Compound; Space group; Case; Theory; Remark; Result
Co2Pt3Ni2; I4mm; -; HSE; doubtful: the cell isn't fully relaxed; "average DOS within approximately ±0.2 eV of the Fermi level 0.388 states/eV per atom; spin polarization near the Fermi level -34.58 %; maximum atom-resolved spin moment 2.456 Bohr magnetons"
tetragonal Ru2TaZr; P4/mmm; +2.4% uniaxial strain along [100], other dimensions held; r²SCAN+D3(BJ)-ATM; -; "average DOS within approximately ±0.2 eV of the Fermi level 0.861 states/eV per atom; mean Fermi velocity ⟨vF⟩ 3.280 10⁵ m/s; elastic strain energy 11.01 meV atom⁻¹; tension-positive uniaxial stress 8.337 GPa"
PtAuPb2; R-3m; -; r²SCAN; -; "average DOS within approximately ±0.2 eV of the Fermi level 0.409 states/eV per atom; mean Fermi velocity ⟨vF⟩ 10.86 10⁵ m/s; total energy with respect to the P-3m1 structure 100.1 meV atom⁻¹"
rhombohedral FeO6Pb2Zn; R3; -; TASK; -; "average DOS within approximately ±0.2 eV of the Fermi level 0.180 states/eV per atom; spin polarization near the Fermi level -84.60 %; maximum atom-resolved spin moment 4.146 Bohr magnetons"